{"compound": "ZnInGaO₄ (indium gallium zinc oxide)", "space_group": "R3m", "system": "Zn-site Si, ordered structure, charge state +2, phonon-carrier scattering neglected, directionally averaged", "method": "PBEsol (partly with r2SCAN force constants) + T-matrix and Boltzmann transport", "remark": "the same calculation in r2SCAN missed its lab check on dopants that give free carriers; the defect's scattering is probably a little low; the real, disordered material conducts heat much less well", "defect density threshold for 10% suppression of κph at T = 300 K [cm⁻³]": 2.3e+19, "defect density threshold for 50% suppression of κph at T = 300 K [cm⁻³]": 5.3e+20}
{"compound": "amorphous SiO₂ with 4.1×10¹⁴ OH/cm²", "system": "reaction [C4H10O2Si]H* + MoO2Cl2 → [C4H10O2Si]MoO2Cl* + HCl at a full inhibitor layer of butyltrihydroxysilane (bound by Si(nBu)(OH)3 + H* → SiC4H11O2* + H2O; 2.8 per nm²), less one molecule per cell,, 1.45 nm² slab cell, gas phase at 10 Pa", "method": "transition-state theory on ωB97M-V//r2SCAN+rVV10", "remark": "not checked against measurements; an unconfirmed saddle; one patch of a glass that a learned potential made; the separated products may be too high; the slab has a lower form; with estimated vibrations", "log10 of the net rate per site in s⁻¹ at 250 °C, for this reaction in the absence of competing ones": 1.4, "log10 of the net rate per site in s⁻¹ at 400 °C, for this reaction in the absence of competing ones": 0.8, "log10 of the net rate per site in s⁻¹ at 550 °C, for this reaction in the absence of competing ones": 0.5}
{"compound": "Ru(0001) slab with an ordered (2×2) overlayer of O adatoms in threefold hcp positions (¼ monolayer)", "system": "Cl atom (bonded to Hf, and to Ru of the surface; one of 2 alike) of intact adsorbed HfCl4, surface coverage 0.99 nm⁻²", "method": "r2SCAN+rVV10", "d_Cl-Hf [Å]": 2.52, "Cl–Ru(surf) bond length [Å]": 2.49, "z coordinate relative to the highest non-hydrogen atom of the slab without adsorbate [Å]": 1.3}
{"compound": "pristine m-WO₃(001)", "system": "ordered monolayer of the amine C12H27N (R-NH2 → RNH2*, R = dodecyl), molecular coverage 3.69 nm⁻², 2 per periodic cell", "method": "rev-vdW-DF2", "number of gauche defects in the tails [per cell]": 0, "average number of molecule–surface bonds [per molecule]": 1, "mean bonding distance between nitrogen in the molecule and tungsten in the surface [Å]": 2.34}
{"compound": "reaction Mo((CH3)3CN)2(N(CH3)2)2* → Mo(CH3C(CH2)(CH3)N)((CH3)3CN)(N(CH3)2)2* + H* on Mo(321)", "method": "optB88-vdW//rev-vdW-DF2", "remark": "the same calculation in rev-vdW-DF2 missed its lab check", "forward activation barrier from the adsorbed reactant [eV]": 0.62, "transition-state level on the energy profile, with the gas-phase reactant as zero [eV]": -4.05}